Computed values

MGGAC predicts that a two-dimensional crystal of WSTe (R3m) (1-layer) has a hole mass (harmonic mean over directions) of 3.108 m_e.